{"compound": "ordered CsI₀.₅Br₀.₅", "space_group": "P4/mmm, no. 123", "system": "1/1 superlattice", "method": "TPSS", "mean electron mass [electron masses]": 0.32}
{"compound": "WSeTe", "system": "sheet, two layers, turned 180°, Te over W", "method": "r²SCAN", "remark": "doubtful", "ionization potential [eV]": 5.49}
{"compound": "Zn₂CdMgO₄", "space_group": "P4/mmm, no. 123", "system": "2/2 superlattice", "method": "LDA", "volume [Å³ per atom]": 10.3}
{"compound": "Hf₂LaRbO₆", "space_group": "Amm2, no. 38", "method": "SevenNet-0 (machine-learned potential)", "highest zone-centre vibration of the computed cell [cm⁻¹]": 738.0}